V2Al3 (space group P4/m), on the lattice of Ti2Al3 by HSE06 => DOS within ~0.2 eV of EF 0.468 states/eV per atom
Au3Nb (space group P63/mmc, no. 194), in the unit cell of NbPd3 by PBEsol => DOS within ~0.2 eV of EF 1.056 states/eV per atom